Simulation summary

| Formula | System | Functional | Remark | Molecular adsorption energy (negative if bound) [eV] |
|---|---|---|---|---|
| non-crystalline SiO₂ with 4.1 surface OH groups per square nanometer | H2 adsorbed on a full inhibitor layer of HCOOH (bound by HCOOH + OH* → CHO2* + H2O; 4.1 per nm²), 1.45 nm² supercell | rev-vdW-DF2//r2SCAN+rVV10 | r2SCAN+rVV10 missed its lab check on layers' densities and losses; one patch of a glass that a learned potential made; the slab has a lower form | -0.08 |
| bare W(110) | tetraisopropoxohafnium adsorbed on a full inhibitor layer of (dimethylamino)trimethylsilane (bound by SiMe3(NMe2) → SiC5H14N* + ½ H2; 2.0 per nm²), 1.48 nm² cell | r2SCAN+rVV10 | not checked against measurements | -0.84 |
| amorphous Si3N4 with 4.3 NH2 and 4.3 NH per nm² | tris(tert-butoxy)(hydroxy)silane adsorbed, 1.16 nm² cell | r2SCAN+rVV10 | not checked against measurements; crowded by its periodic images; one patch of a glass that a learned potential made; the slab has a lower form | -1.44 |
| bare (0001) face of ruthenium | methoxo(methyl)bis(methylcyclopentadienyl)hafnium adsorbed on a full inhibitor layer of pyridine (bound by pyridine → pyridine*; 2.5 per nm²), less one molecule per cell,, 1.57 nm² supercell | optB88-vdW//r2SCAN+rVV10 | not checked against measurements | -1.23 |